| Compound | Symmetry | Theory | Shear modulus [GPa] | Young's modulus [GPa] |
|---|---|---|---|---|
| YAgCr2O8 | I-4m2 | r2SCAN meta-GGA | 29 | 79 |